ZrAs2 (space group Pnnm), (100) surface by r2SCAN -> WF 4.2 eV
orthorhombic Cs2Hg3C22 (space group Cmmm) by r2SCAN -> crystallographic density Dx 4.92 g cm⁻³, energy relative to competing phases 30 meV/atom, E_coh 6.34 eV/atom, density of states at the Fermi level 0.20 per eV per atom